Calculated properties

amorphous phase of Zr2Al2O7, reaction Al-O + HCl → Al-Cl + H-O of one molecule with one Al-O bond, post-reaction, one 2.08 Å Al–O bond taken as typical, attacked Al bonded to 5 O, leaving O to 2 Al and 2 Zr angled at 91°, 94°, 109° from the bond
functional: r²SCAN+rVV10
remark: a learned potential made the glass; other bonds change too; the molecule falls apart with no barrier
distance from the attacked Al to the leaving O: 3.15 Å
distance from the attacked Al to the molecule's Cl: 2.41 Å
distance from the molecule's Cl to the transferred H: 3.60 Å
distance from the leaving O to the transferred H: 0.98 Å

TaN (P-62m), ε phase, (01-10)[2-1-10] shear, other stress components relaxed
functional: r2SCAN
strain energy (at 21% shear strain): 253.1 meV/atom
strain energy (at 24.5% shear strain): 336.3 meV/atom
strain energy (at 25.6% shear strain): 363.5 meV/atom
strain energy (at 28% shear strain): 420.2 meV/atom

amorphous indium gallium oxide with an atomic In:Ga ratio of 1:2, Ga atom (bonded to 5 O; to 4 O without the defect; 2.44 Å from the defect) at an O vacancy holding two H (charge +2; as one H on metal and a hydroxyl; the missing O was bonded to 1 In and 2 Ga; nearest metals Ga at 1.9 Å, In at 2.2 Å, Ga at 2.5 Å, Ga at 2.8 Å and Ga at 3.6 Å)
functional: r2SCAN
remark: not checked against measurements; a learned potential made the glass; without the cell's charged background, about 0.2 eV higher per unit of positive charge; with the core hole its sign may differ
initial-state Ga 1s binding-energy shift (relative to its element's mean in the defect-free film): -0.12 eV
initial-state Ga 1s binding-energy shift (relative to the same atom without the defect): 0.14 eV

GaN (F-43m), pure shear stress on the (111) plane in the [11-2] direction
functional: r2SCAN
strain energy (at 1.4% shear strain): 0.6 meV/atom
strain energy (at 3.5% shear strain): 3.5 meV/atom
strain energy (at 7% shear strain): 13.2 meV/atom
strain energy (at 10.5% shear strain): 28.2 meV/atom
strain energy (at 14% shear strain): 47.8 meV/atom
strain energy (at 17.5% shear strain): 71.4 meV/atom

amorphous Ga-Zn oxide (Ga:Zn = 2:1), Ga atom (neighbours O at 1.83, 1.84 and 1.89 Å; H at 1.55 Å; nearest metal Ga at 2.88 Å; 1.55 Å from the defect) at interstitial H (charge -1; as H on metal; nearest metals Ga at 1.5 Å, Ga at 2.5 Å, Ga at 2.8 Å, Ga at 3.0 Å and Ga at 3.1 Å)
functional: r2SCAN
remark: not checked against measurements; a learned potential made the glass; usually not the lowest form at this charge; without the cell's charged background, about 0.2 eV higher per unit of positive charge; with the core hole its sign may differ
initial-state Ga 1s binding-energy shift (relative to its element's mean in the defect-free film): -0.41 eV
initial-state Ga 1s binding-energy shift (relative to the same atom without the defect): -0.45 eV

Ga7AlAs8 (F-43m), arsenic-site nitrogen (NAs), ordered alloy, 16e site, 1 Al + 3 Ga neighbours at a mean 2.45 Å, pure elements as reservoirs
functional: r²SCAN with HSE06 band edges
remark: not checked against measurements
formation energy with Fermi level in mid gap: 1.04 eV
most stable charge with Fermi level in mid gap: 0.00 e

alpha-Al2O3, nickel interstitial (Ni_i), total magnetic moment 1 μB for q = +1 and 0 μB for q = 0
functional: DD-r²SCAN
mass-weighted displacement ΔQ between the charge states (+1/0): 6.70 amu^½ Å
largest displacement of an atom between the charge states (+1/0): 0.80 Å

Al2O3/GaN(0001), Ga atom (bonded to 3 N at 1.86 to 1.88 Å; 2.0 Å from the defect's centre; 4.1 Å into the GaN from the interface at the Ga face (0001) of GaN) at interstitial H (charge +1; 2.2 Å into the GaN from the interface at the Ga face (0001) of GaN) in a stack
functional: r²SCAN ΔSCF on HSE06 geometries
remark: atoms' shifts narrowly missed their lab check; one small model of the interface; the glass has partly ordered
core-level Ga 2p binding-energy shift (relative to the mean line inside the GaN without the defect): 1.19 eV

amorphous In-Ga-Zn oxide (In:Ga:Zn = 1:4:1), O atom (bonded to 2 Ga and 1 Zn at 1.81 to 1.98 Å), defect-free, quenched sample 3
functional: r2SCAN
remark: such values missed their lab check; a learned potential made the glass
quadrupole coupling C_Q of ¹⁷O: 5.27 MHz
field-gradient asymmetry η: 0.41

TiO2 (P4_2/mnm), rutile-type, [010] shear of (001) planes, otherwise stress-free
functional: RPBE
remark: past the first instability in r2SCAN
true shear stress (at 24.5% shear strain): 25.6 GPa
true shear stress (at 28% shear strain): 28.6 GPa
true shear stress (at 31.5% shear strain): 31.1 GPa
true shear stress (at 35% shear strain): 30.2 GPa

beta-Ga2O3 (C2/m), gallium-site potassium (KGa), octahedrally coordinated Ga site, q = -2, defect density 1e20 cm⁻³, without phonon-carrier scattering
functional: r²SCAN + T-matrix and Boltzmann transport
remark: this method missed its lab check on dopants that give free carriers; the defect's scattering is probably a little low; the longest shear waves are probably too slow
mean phonon-defect scattering rate from the force-constant change alone (1 THz): 0.88 ns⁻¹

polar orthorhombic (Pca21) Hf0.5Zr0.5O2 with Y on 12.5% of the cation sites and compensating vacancies on 3.12% of the O sites, clamped to the polar phase's (111) plane at 0% biaxial strain, in its own lowest orientation, one quasi-random Hf14Zr14Y4O62 cell
functional: r²SCAN+rVV10
remark: not checked against measurements
energy relative to the polar Pca21 film: 0.0 meV per formula unit

Sn5 cluster on Pt(111), before reaction with the surface
functional: r²SCAN+rVV10
remark: this method missed its lab check; the program warned about an electronic state
energy of the heaped or upright form less the flat-lying form: 2.45 eV

monoclinic ZrO2 (P2_1/c), titanium–scandium complex (TiZr–ScZr), charge 0, spin 1/2, about C1 symmetry, nucleus: O with 2 Zr at 2.18 to 2.26 Å and 1 Sc at 2.19 Å, with the most spin
functional: DD-PBE0 on HSE06 geometries
remark: a lower, rearranged state exists
isotropic ¹⁷O hyperfine coupling a: -40.4 MHz
axial ¹⁷O hyperfine coupling b (A∥ = a + 2b): -118 MHz
quadrupole coupling eQVzz/h of ¹⁷O: -13.8 MHz
net spin on the atom (in its Voronoi cell): 0.792 electrons

lone Sb adatom on H/Si(111) with every first-layer Si atom bearing one H
functional: HSE06+D3(BJ)//r²SCAN+rVV10
remark: not checked against measurements; it has partly or wholly broken a bond of the surface
adsorption energy from the free atom (negative if bound): -1.655 eV

O vacancy near the nitrided SiO2/4H-SiC interface (polar faces), 2.3 Å into the amorphous SiO2 from interface 1, the Si face, (0001), of 4H-SiC against nitrided SiO2, total charge 0, reaction: among the atoms of Si-Si + HF, a step that breaks Si-Si and F-H and forms Si-H, Si-H and Si-F
functional: HSE06
remark: one path at one site in one model; not checked against measurements
reaction energy (final less initial state): 0.21 eV

F adatom on Au(111)
functional: r²SCAN+rVV10
distance to the nearest Au atom (at its lowest site): 2.34 Å
height above the clean surface's outermost atom (at its lowest site): 1.40 Å
Bader charge (at its lowest site): -0.66 e
magnitude of its Hirshfeld spin moment (at its lowest site): 0.00 μB
energy in the hcp hollow less that in the fcc hollow: 0.085 eV

a bilayer of SnSSe (S-Sn-Se from the bottom) sliding from AbC AcB to AbC BaC stacking, sites lettered from the bottom, anions in capitals
functional: LDA
remark: not checked against measurements; the LDA lacks long-range dispersion
interlayer binding energy (in AbC BaC stacking): 12.86 meV/Å²

Zr(NMe2)4 adsorbed on clean Al(111), non-dissociative adsorption, θ = 0.91 nm⁻²
functional: r²SCAN+rVV10
work function change on adsorption: -1.31 eV

ScAl (Pm-3m), Au impurity, chemical potentials bounded by the elemental phases or spontaneous vacancy formation, competing compounds not considered
functional: optB86b-vdW on r²SCAN geometries
remark: the same calculation in r2SCAN missed its lab check; this route is in doubt
equilibrium activation energy of diffusion by Sc vacancies, from its most stable site (Sc-rich): 3.92 eV
equilibrium activation energy of diffusion by Al vacancies, from its most stable site (Sc-rich): 2.82 eV
equilibrium activation energy of diffusion by Sc vacancies, from its most stable site (Al-rich): 1.26 eV
equilibrium activation energy of diffusion by Al vacancies, from its most stable site (Al-rich): 3.97 eV

Hf_Zr in ZrSi2(021) (Si-terminated, site depth 4.3 Å), axes c < a < b
functional: RPBE on rescaled rev-vdW-DF2 geometries
remark: the same calculation in rev-vdW-DF2 missed its lab check on pure metals
substitution energy (Hf taken from solid Hf, Zr returned to solid Zr): 0.28 eV
segregation energy (from the like site 4.6 Å deep, negative if this site is favored): 0.01 eV

alpha-quartz SiO2 (P3221), N on O's site next to interstitial Li, charge +1, spin 1/2, about C1 symmetry, nucleus: O with 2 Si at 1.59 to 1.62 Å, 2.75 Å from the atom with the most spin
functional: HSE06
isotropic ¹⁷O hyperfine coupling a: -0.95 MHz
axial ¹⁷O hyperfine coupling b (A∥ = a + 2b): -5.06 MHz
quadrupole coupling eQVzz/h of ¹⁷O: -5.22 MHz
field-gradient asymmetry η: 0.34
net spin on the atom (in its Voronoi cell): 0.025 electrons
net p spin on the atom (in its PAW sphere): 0.023 electrons

InP (P6_3mc), WZ, (0001)[1-100] shear loading, other σ_ij = 0
functional: PBEsol
remark: not checked against measurements
engineering shear strain at the peak stress: 28 %

β-Si3N4(0001) with surface densities of 6.0 nm⁻² for NH2 and 6.0 nm⁻² for NH, band of the antisymmetric N-H stretch of NH2 bonded to Hf and Si (one mode per cell) at the reacting site after the step N-Hf(NH2)(NMe2)2* + NH3 → N-Hf(NH2)2(NMe2)* + HNMe2 (earlier: Hf(NMe2)4 binds at N-H and loses NMe2 as HNMe2, then NH3 replaces the grafted group's NMe2 with NH2, releasing HNMe2), supercell cross-section 1.5 nm²
functional: rev-vdW-DF2
remark: the product may have lower forms
mean length of the stretching bonds: 1.025 Å

the reactant complex of the gas-phase abstraction Ta(N(CH3)2)5 + OH → Ta(CH3NCH2)(N(CH3)2)4 + H2O, doublet
functional: r²SCAN-D4//ωB97X-D3(BJ)
remark: not checked against measurements
enthalpy at 298 K relative to the separated reactants: -240.2 kJ/mol

exchange reaction Sn(CH3)4(g) + GeH4(g) → SnH(CH3)3(g) + GeH3CH3(g)
functional: ωB97M-V//ωB97X-D3(BJ)
Eckart tunneling factor at the highest transition state (100 °C): 1.1
Eckart tunneling factor at the highest transition state (200 °C): 1.1
Eckart tunneling factor at the highest transition state (300 °C): 1.1
Eckart tunneling factor at the highest transition state (400 °C): 1

hydroxylated rutile SnO2(110), with 4.7 terminal OH and 4.7 bridging OH per nm², reaction O-SnBr3* + H2O → O-SnBr2(OH)* + HBr (co-reactant's ligand exchange; following O-H* + SnBr4 → O-SnBr3* + HBr; the grafted Sn is bonded to one O and one OH of the surface), 1.29 nm² cell
functional: transition-state theory on rev-vdW-DF2//r²SCAN+rVV10
remark: r2SCAN+rVV10 missed its lab check on barriers; sensitive to the slab's thickness; the products lie above the transition state
log10 of the rate of crossing the barrier in s⁻¹ (from the gas at 1 Torr, per free site, 100 °C): -1.3
log10 of the rate of crossing the barrier in s⁻¹ (from the gas at 1 Torr, per free site, 200 °C): -0.7
log10 of the rate of crossing the barrier in s⁻¹ (from the gas at 1 Torr, per free site, 300 °C): -0.3
log10 of the rate of crossing the barrier in s⁻¹ (from the gas at 1 Torr, per free site, 400 °C): 0.0
log10 of the rate constant of crossing the barrier in s⁻¹ (from the adsorbed state, 100 °C): 1.7
log10 of the rate constant of crossing the barrier in s⁻¹ (from the adsorbed state, 200 °C): 3.9

oxidative addition reaction RuCl2(CO)2 + CH3CH2I → Ru(C2H5)Cl2I(CO)2 in the gas phase
functional: PW6B95-D3(BJ)//ωB97X-D3(BJ)
remark: the same calculation in ωB97M-V missed its lab check on transition metals' reaction enthalpies; a species has a lower, rearranged form
reaction enthalpy at 298 K: -8.2 kJ/mol

bare molybdenum (110) substrate, band of the antisymmetric stretch of H bonded to Mo and Si (mixed with the symmetric stretch of H bonded to Mo and Si; 2 modes per cell) at the reacting site after the step SiH2Cl2 → SiH2Cl* + Cl*, supercell cross-section 1.1 nm²
functional: r²SCAN+rVV10
remark: such values missed their lab check in r2SCAN+rVV10; the product may have lower forms
harmonic wavenumber (intensity-weighted mean): 968 cm-1
harmonic wavenumber with D in place of H: 696 cm-1

amorphous indium gallium oxide with an atomic In:Ga ratio of 1:5, O atom (bonded to 3 Ga; 2.94 Å from the defect) at interstitial H (charge -1; as a hydroxyl; nearest metals Ga at 2.4 Å, Ga at 2.5 Å, Ga at 2.5 Å, Ga at 2.7 Å and Ga at 2.8 Å)
functional: LAK on r²SCAN geometries
remark: such values missed their lab check; a learned potential made the glass; metals trap two of the electrons, and in HSE06 such forms are almost never as stable as charge +1
quadrupole coupling C_Q of ¹⁷O: 4.88 MHz

ZnInGaO4 (R3m), zinc-site manganese (MnZn), ordered model, q = +3, spin moment 2 μ_B
functional: r2SCAN
displacement of Mn from the lattice site: 0.03 Å

baddeleyite-type HfO2, tungsten–tin complex (WHf–SnHf), charge 0, spin 1, about C1 symmetry, nucleus: Hf with 7 O at 2.05 to 2.25 Å, 3.42 Å from the atom with the most spin
functional: HSE06
remark: hardly checked against measurements for such a metal; the isotropic part lacks core polarization
principal ¹⁷⁷Hf hyperfine value (smallest in size): 7.56 MHz
principal ¹⁷⁷Hf hyperfine value (middle in size): 8.06 MHz
principal ¹⁷⁷Hf hyperfine value (largest in size): 8.66 MHz